At the vdW-DF2 level, In₂V₃TiHf₂C₂ [Fmmm] shows a volume of 16.3 Å³/atom.
At the r²SCAN level, the magnesium zinc nitride Mg₂ZnN₂ [I4/mmm] (at 16 GPa) shows a volume of 10.6 Å³/atom.